First-principles data

In2Si2O7 in Fd-3m, H_O defect (4-fold site), substituted fraction x = 1/28; r2SCAN; cell length a: 9.430 Å; mean dopant–neighbour distance over the 4 closest atoms: 2.011 Å; volume change per atom: -0.046 %